According to DFT-r2SCAN, tetragonal ordered SrIn$_{0.5}$Ga$_{2}$Al$_{1.5}$ (P-4m2) has an In quadrupolar coupling constant C$_{Q}$ (absolute value) of 144 MHz and a highest pure quadrupole resonance frequency of indium of 24.1 MHz.
At the DFT-r2SCAN level, tetragonal Ni$_{9}$CuAl$_{2}$ (P4/mmm) shows a plasma frequency of 4.16 eV, an rms Fermi velocity ⟨v_F²⟩^(1/2) of 3.34 ×10⁵ m/s, a ρλ of 11.8 ×10⁻¹⁶ Ω m², a minimum unscreened plasma frequency of 3.66 eV, a highest plasma frequency ω$_{p}$ in any direction of 4.39 eV and a figure of merit ρλ along the optimal transport axis of 10.4 ×10⁻¹⁶ Ω m².
According to DFT-r2SCAN, In7Ga2Bi2 (C2/m) has a reflectivity at 450 nm of 84 %, a reflectivity at 550 nm of 84 %, a reflectivity at 633 nm of 84 % and a reflectivity at 650 nm of 84 %.
At the DFT-r2SCAN level, CaPdAs2 (Cmcm) shows an avg. Bader vol. (Ca) of 14.5 Å^3, an avg. Bader vol. (Pd) of 20.3 Å^3 and an avg. Bader vol. (As) of 24.3 Å^3.
At the DFT-r2SCAN level, the 151Eu Mössbauer effect in olivine-type NaEuGeO$_{4}$ shows a chemical isomer shift of europium with respect to EuF$_{3}$ of 1.9 mm/s.
At the r2SCAN+rVV10 level, rhombohedral ordered Sr$_{0.5}$Ca$_{0.5}$AgBr$_{3}$ (R3) shows a V$_{zz}$ at the Sr nucleus of 0.64 ×10²¹ V/m², an EFG asymmetry (Sr) of 0.00, a Sr quadrupolar coupling constant C$_{Q}$ (absolute value) of 4.70 MHz, a highest pure quadrupole resonance frequency of strontium of 0.784 MHz, a V$_{zz}$ at the Ca nucleus of 0.078 ×10²¹ V/m² and an EFG asymmetry (Ca) of 0.00.
According to DFT-r2SCAN, orthorhombic Mg$_{6}$Pt$_{2}$Ga (Immm) has a platinum 5d occupation number per atom of 9.5, a platinum 5d band centre (filled states only, Fermi level at zero) of -3.57 eV, a gallium 4s occupation number per atom of 1.6, a gallium 4s band centre (filled states only, Fermi level at zero) of -6.51 eV, a gallium 4p occupation number per atom of 3.4 and a gallium 4p band centre (filled states only, Fermi level at zero) of -2.76 eV.
At the r2SCAN+rVV10 level, rhombohedral RaTl$_{2}$Po$_{2}$ (R-3m) shows an average volume per atom of 41 Å3/atom.
According to r2SCAN+U, Ba2Co2PaO6 (R-3m) has a mean atoms-in-molecules (AIM) charge on Ba of 1.59 e, a mean atoms-in-molecules (AIM) charge on Co of 0.94 e, a mean atoms-in-molecules (AIM) charge on Pa of 2.89 e and a mean atoms-in-molecules (AIM) charge on O of -1.33 e.
At the r2SCAN+rVV10 level, K2GaNpCl6 (R3) shows a shortest Np–Cl bond length of 2.73 Å, a shortest Ga–Cl bond length of 2.92 Å and a shortest K–Cl bond length of 3.08 Å.
At the r2SCAN+rVV10 level, monoclinic Sr$_{6}$Bi$_{2}$PS (P2$_{1}$/c) shows a calculated band gap E$_{g}$ of 0.0 eV.
According to DFT-r2SCAN, CaAg (Pnma) has a Re(ε) at 633 nm of -9.8 and an absorptive part ε$_{2}$ of the complex permittivity for 633 nm light of 10.